Calculated properties

monoclinic BaSrSi4 [P2/m] by DFT-PBEsol → lattice constant a 5.129 Å, lattice constant b 4.008 Å, lattice constant c 6.946 Å, density 3.922 g/cm³, mean distance to the nearest neighbour 2.662 Å, β of the conventional cell 90.21 °
rhombohedral Gd2Cu5Zn2 [R-3m] by PBE+U → lattice constant a 5.231 Å, lattice constant c 37.93 Å
tetragonal MnO2 [P42nm], +1.5% (001) biaxial strain by DFT-r2SCAN → lattice constant a 4.457 Å, lattice constant c 2.834 Å, density 5.128 g/cm³, mean distance to the nearest neighbour 1.868 Å, shortest distance from O to its first shell of neighbours 1.868 Å, longest distance from O to its first shell of neighbours 1.921 Å; vs measured: unstrained MnO2 (phase not stated): density = 4.9 g/cm³ (298 K)
orthorhombic SrCo8P5 [Pmmn] by DFT-PBE → lattice constant a 3.546 Å, lattice constant b 10.51 Å, lattice constant c 9.284 Å
monoclinic Bi4AsTe4I [C2/m], +2% (100) biaxial strain by PBE+D3(BJ) → lattice constant a 19.60 Å, lattice constant b 4.420 Å, lattice constant c 7.771 Å, density 7.686 g/cm³, mean distance to the nearest neighbour 3.085 Å, shortest distance from I to its first shell of neighbours 3.287 Å
Sn2S3Se [P3m1] by PBE+D3(BJ) → lattice constant a 3.710 Å, lattice constant c 11.72 Å, density 4.903 g/cm³, mean distance to the nearest neighbour 2.612 Å, shortest distance from Se to its first shell of neighbours 2.691 Å, longest distance from Se to its first shell of neighbours 2.691 Å
monoclinic InTaCl8 [P2], +1.5% (010) biaxial strain by PBE+D3(BJ) → lattice constant a 5.995 Å, lattice constant b 7.720 Å, lattice constant c 6.182 Å, density 3.402 g/cm³, mean distance to the nearest neighbour 2.346 Å, shortest distance from Ta to its first shell of neighbours 2.264 Å
monoclinic SiGe5P8 [Pm] by DFT-r2SCAN → lattice constant a 9.846 Å, lattice constant b 3.749 Å, lattice constant c 9.894 Å, density 3.332 g/cm³, mean distance to the nearest neighbour 2.297 Å, β of the conventional cell 119.3 °
HfGeO4 [P-4m2], at 5 GPa by DFT-PBEsol → lattice constant a 3.398 Å, lattice constant c 5.250 Å, density 8.631 g/cm³, mean distance to the nearest neighbour 1.935 Å, mean distance from the Ge site to its 4 nearest neighbours 1.907 Å
double perovskite Ba2ZnMoO6, at 8 GPa by DFT-PBE → lattice constant a 8.057 Å, density 6.755 g/cm³, mean distance to the nearest neighbour 2.127 Å, shortest distance from Mo to its first shell of neighbours 1.924 Å, longest distance from Mo to its first shell of neighbours 1.924 Å, change in volume -5.468 %; vs measured: Ba2ZnMoO6 (Fm-3m) at ambient pressure: a = 8.103 Å
Mg3Zn3Al4N8 [C2], -3% uniaxial strain along [010] by DFT-r2SCAN → lattice constant a 10.89 Å, lattice constant b 6.577 Å, lattice constant c 5.587 Å, density 4.062 g/cm³, mean distance to the nearest neighbour 1.925 Å, shortest distance from Mg to its first shell of neighbours 2.028 Å
triclinic YInAl6O12 [P1] by DFT-PBE → lattice constant a 6.182 Å, lattice constant b 6.414 Å, lattice constant c 6.665 Å, density 4.171 g/cm³, mean distance to the nearest neighbour 1.837 Å
orthorhombic Zr5TiN6 [Pmmm], -1% (001) biaxial strain by DFT-r2SCAN → lattice constant a 3.173 Å, lattice constant b 4.498 Å, lattice constant c 9.701 Å, density 7.053 g/cm³, mean distance to the nearest neighbour 2.233 Å, shortest distance from Zr to its first shell of neighbours 2.231 Å
rhombohedral TaV2MoO6 [R3] by DFT-PBE → lattice constant a 4.887 Å, lattice constant c 15.34 Å, density 7.453 g/cm³, mean distance to the nearest neighbour 2.002 Å
cubic Ba2SbTaO6 [Fm-3m], at 10 GPa by DFT (LDA) → lattice constant a 8.245 Å, density 7.980 g/cm³, mean distance to the nearest neighbour 2.161 Å, shortest distance from Ta to its first shell of neighbours 1.942 Å, longest distance from Ta to its first shell of neighbours 1.942 Å, change in volume -5.570 %
trigonal NbWS3Se [P3m1], -0.8% (0001) biaxial strain by PBE+D3(BJ) → lattice constant a 3.229 Å, lattice constant c 12.14 Å, density 6.846 g/cm³, mean distance to the nearest neighbour 2.451 Å, shortest distance from S to its first shell of neighbours 2.411 Å, longest distance from S to its first shell of neighbours 2.451 Å
MnS [R-3m], -1.5% biaxial strain in the (0001) plane by DFT-PBE → lattice constant a 3.585 Å, lattice constant c 8.941 Å, density 4.354 g/cm³, mean distance to the nearest neighbour 2.551 Å, shortest distance from Mn to its first shell of neighbours 2.551 Å, longest distance from Mn to its first shell of neighbours 2.551 Å; vs measured: unstrained MnS (α, cubic, Fm-3m): density = 4 g/cm³ (298 K)
rhombohedral YAlSe3 [R32], -1% (0001) biaxial strain by DFT-PBEsol → lattice constant a 6.724 Å, lattice constant c 18.35 Å, density 4.893 g/cm³, mean distance to the nearest neighbour 2.616 Å, shortest distance from Al to its first shell of neighbours 2.575 Å, longest distance from Al to its first shell of neighbours 2.603 Å
orthorhombic Ti3CoPd2Ge3 [Amm2] by DFT-PBE → lattice constant a 3.736 Å, lattice constant b 11.45 Å, lattice constant c 6.381 Å, density 7.703 g/cm³, mean distance to the nearest neighbour 2.495 Å, shortest distance from Ti to its first shell of neighbours 2.646 Å
rhombohedral CdMnSe2 [R-3m] by DFT-PBE → lattice constant a 3.941 Å, lattice constant c 19.47 Å, density 6.188 g/cm³, mean distance to the nearest neighbour 2.761 Å, shortest distance from Se to its first shell of neighbours 2.725 Å, longest distance from Se to its first shell of neighbours 2.868 Å
tetragonal ZrPbS [P4/nmm], at 0.5 GPa by DFT-PBEsol → lattice constant a 3.963 Å, lattice constant c 8.120 Å, density 8.605 g/cm³, mean distance to the nearest neighbour 2.661 Å, shortest distance from Zr to its first shell of neighbours 2.591 Å, longest distance from Zr to its first shell of neighbours 3.154 Å
orthorhombic Ba10InAl10Bi [Pmm2] by DFT-r2SCAN → lattice constant a 6.073 Å, lattice constant b 11.28 Å, lattice constant c 10.55 Å, density 4.519 g/cm³, mean distance to the nearest neighbour 3.177 Å, shortest distance from Bi to its first shell of neighbours 3.530 Å
monoclinic Ta2TiVC4 [C2/m], +2.4% [010] uniaxial strain by DFT-PBEsol → lattice constant a 10.05 Å, lattice constant b 3.151 Å, lattice constant c 5.303 Å, density 10.21 g/cm³, mean distance to the nearest neighbour 2.149 Å, shortest distance from Ta to its first shell of neighbours 2.182 Å
monoclinic In2Al2PAs3 [Cm] by DFT-PBEsol → lattice constant a 13.67 Å, lattice constant b 4.111 Å, lattice constant c 7.134 Å, density 4.536 g/cm³, mean distance to the nearest neighbour 2.467 Å, β of the conventional cell 100.1 °
ScGe2SbTe5 [P3m1], -2% biaxial strain in the (0001) plane by rev-vdW-DF2 → lattice constant a 4.130 Å, lattice constant c 17.34 Å, density 6.161 g/cm³, mean distance to the nearest neighbour 2.911 Å, shortest distance from Te to its first shell of neighbours 2.870 Å, longest distance from Te to its first shell of neighbours 3.254 Å
trigonal Rb2SnF6 [P-3] by DFT-PBE → lattice constant a 6.186 Å, lattice constant c 4.952 Å, density 4.085 g/cm³, mean distance to the nearest neighbour 2.232 Å, shortest distance from Rb to its first shell of neighbours 3.011 Å, longest distance from Rb to its first shell of neighbours 3.225 Å
SrGdCuO4 [I4mm] by DFT-PBEsol → lattice constant a 3.763 Å, lattice constant c 12.16 Å, density 7.183 g/cm³, mean distance to the nearest neighbour 2.060 Å
tetragonal TeMoO6 [P4/mmm], at 7.5 GPa by DFT-PBEsol → lattice constant a 3.744 Å, lattice constant c 7.479 Å, density 5.062 g/cm³, mean distance to the nearest neighbour 1.869 Å, mean distance from the Te site to its 6 nearest neighbours 1.873 Å
orthorhombic K3RbSeTe4 [Imm2], -1% (001) biaxial strain by DFT-PBE → lattice constant a 10.20 Å, lattice constant b 10.27 Å, lattice constant c 14.71 Å, density 3.418 g/cm³, mean distance to the nearest neighbour 3.078 Å, shortest distance from Rb to its first shell of neighbours 3.527 Å
orthorhombic HfTi3Si4 [Pmmm] by DFT-PBEsol → lattice constant a 3.661 Å, lattice constant b 4.271 Å, lattice constant c 7.608 Å, density 6.065 g/cm³, mean distance to the nearest neighbour 2.620 Å
orthorhombic CaTbMn2O6 [Pmn21] by PBE+U → lattice constant a 7.560 Å, lattice constant b 5.553 Å, lattice constant c 5.356 Å
Gd2RuGa3 [P63/mmc] by PBE+U → lattice constant a 5.540 Å, lattice constant c 8.758 Å